Simulation summary

When the pre-reaction complex of the gas-phase ligand exchange SiH₃N(CH₃)₂ + BBr₃ → SiH₂BrN(CH₃)₂ + BHBr₂ (S = 0) is calculated with ωB97X-D3(BJ), the distance between the B and H atoms that become bonded in the reaction is 3.06 Å and the bond order (Mayer) of the B–H bond formed on going from reactants to products is 0.00.